DFT results

delafossite NbCuN$_2$ was studied in hybrid DFT (HSE06), where its calculated E$_g$^dir equals 1.556 eV.
Within EAM (force field), TaTiW2 in Pm-3m is found to have a cell volume per atom of 16.7 Å^3/atom.
Bi$_2$SbS$_4$ in Imma was studied in DFT (PBEsol), where its lowest zone-centre optic mode frequency (negative when imaginary) equals -102.4 cm-1.
Rh$_2$MnMg in Fm$\bar{3}$m was studied in DFT-LDA (remark: not the ground state), where its DOS near E$_F$ (about ±0.2 eV) equals 1.101 states/eV per atom, its mean magnitude of the group velocity on the Fermi surface equals 2.286 10⁵ m/s, its spin polarization near the Fermi level equals 59.91 % and its largest on-site spin moment equals 3.282 Bohr magnetons.
Pb$_5$CoGd in P4/mmm (ε$_{biax}$ = +1% in the (001) plane) was studied in DFT (PBEsol), where its unit-cell parameter a equals 4.785 angstrom, its c lattice constant equals 7.852 angstrom, its ρ equals 11.57 g/cm^3, its mean nearest-neighbour distance equals 2.997 angstrom, its shortest Gd nearest-neighbour distance equals 3.381 angstrom and its d$_{max}$ from Gd to its first coordination shell equals 3.383 angstrom.
Au2ZnSiS4 in I-4 was studied in DFT (r2SCAN), where its cell volume per atom equals 20.5 Å^3/atom.
honeycomb layered Na$_3$SbCo$_2$O$_6$ (uud state) was studied in DFT (PBEsol), where its total magnetic moment per atom equals 0.17 Bohr magnetons per atom.
Within PBEsol+DMFT, CoFe$_3$ in Immm is found to have a largest lasting magnetic moment of any d shell in the paramagnetic regime of 2.115 Bohr magnetons and a largest equal-time local magnetic moment of any d shell of 2.520 Bohr magnetons.
Within DFT (r2SCAN), a sheet of HfZrS2Te2 (+1.5% uniaxial strain in its plane, at right angles to a shortest lattice vector) (remark: doubtful: the k-mesh, or the interpolation on it, may be too coarse) is found to have a lowest zone-centre optic mode frequency (negative when imaginary) of -108.3 cm-1.
Within r²SCAN+rVV10+SOC, Zn$_4$Mg$_6$Sr in P$\bar{6}$m2 is found to have a DOS near E$_F$ (about ±0.4 eV) of 0.357 states/eV per atom.
Within MACE-MPA-0 (machine-learned potential), Al$_2$GaC in P6$_3$/mmc is found to have a cell volume per atom of 13.7 Å^3/atom.
In$_2$NiYb in Cmcm ([010] axis strained uniaxially by -1%) was studied in HSE12s, where its DOS near E$_F$ (about ±0.2 eV) equals 0.333 states/eV per atom.
Within MACE-MPA-0 (machine-learned potential), Cr$_3$As$_2$O$_8$ in P$\bar{1}$ (remark: not the ground state) is found to have a lowest zone-centre optic mode frequency (negative when imaginary) of 83.19 cm-1.
Within TASK, Al$_5$PSb$_4$ in I$\bar{4}$ (3 GPa) is found to have a directionally averaged hole effective mass (harmonic mean) of 0.296 mₑ.
Within hybrid DFT (HSE06), Pt$_2$Ge$_2$TeSe in P2$_1$ ([010] axis strained uniaxially by -2%) is found to have a calculated E$_g$^dir of 1.076 eV, a strain energy of 5.928 meV atom⁻¹ and a uniaxial normal stress (compression negative) of -4.933 GPa.
FeMn$_7$ in Fm$\bar{3}$m was studied in DFT (r2SCAN), where its ΔE$_f$ equals 0.52 eV atom⁻¹.
Al$_5$InPSb$_5$ in P3m1 (lattice parameters set to InGa$_5$PSb$_5$ values) was studied in DFT (r2SCAN), where its K$_0$ equals 60 GPa.
Within hybrid DFT (HSE06), GaTlLi$_2$Se$_4$ in I$\bar{4}$2m (+4.5% shear deformation between [001] and [110]) is found to have a mean nearest-neighbour distance of 2.471 angstrom, a shortest Ga nearest-neighbour distance of 2.411 angstrom and a d$_{max}$ from Ga to its first coordination shell of 2.429 angstrom.
Within PET-OMat-S (machine-learned potential), Mg$_2$RbCsSbP in P$\bar{3}$m1 is found to have a ΔE$_f$ of -0.42 eV atom⁻¹.
Within RS-DDH, Rb3SbF6 in R3 is found to have a calculated E$_g$^dir of 7.803 eV.
Pt$_7$Mn in I4/mmm was studied in MACE-MPA-0 (machine-learned potential), where its lowest zone-centre optic mode frequency (negative when imaginary) equals 72.55 cm-1.
Nb$_3$B$_2$ in P4/mbm (ε$_{biax}$ = +2.4% in the (001) plane) was studied in DFT-LDA, where its DOS near E$_F$ (about ±0.2 eV) equals 0.282 states/eV per atom.
Ti$_2$ZrPb$_3$O$_9$ in Pm was studied in B3LYP, where its calculated E$_g$^dir equals 3.859 eV.
Ni$_5$CuAg$_2$Ru$_4$ in Cm (ordering with Cm symmetry, 44% of pairs unlike) was studied in DFT (PBEsol), where its DOS near E$_F$ (about ±0.4 eV) equals 1.449 states/eV per atom, its spin polarization near the Fermi level equals -3.48 % and its largest on-site spin moment equals 0.510 Bohr magnetons.